First-principles data

compound; space group; system; experiment; functional; remark; electron affinity [eV]
magnesium carbide (MgC2); #139; (001) surface, d_slab = 16.9 Å; -; HSE06@PBE; -; 4.38
CdHg4S5; Imm2; (100) surface, 8.3 Å film; -; DFT-PBEsol; -; 4.76
Sn2S3Se; #8; two-dimensional crystal, N = 2 layers; -; HSE06@PBE; doubtful; 4.89
tin silicide (SnSi3); #42; (010) surface, slab thickness 4.8 Å, H-passivated; -; DFT-PBE; -; 3.87
hafnium zirconium sulfide (HfZrS4); #11; (010) surface, d_slab = 3.8 Å; -; DFT-HSE06; -; 4.28
wurtzite CdTe(11-20) slab; -; d_slab = 9.2 Å; CdTe (F-43m): electron affinity = 4.4 eV (approximate value); PBE+D3(BJ); -; 3.65
W2SSe3; C2/m; sheet, 2 layers; -; r2SCAN+D3(BJ); -; 3.92
zinc-blende SnC(110) slab; -; slab thickness 10.8 Å, H-passivated; -; HSE06@PBE; -; 2.49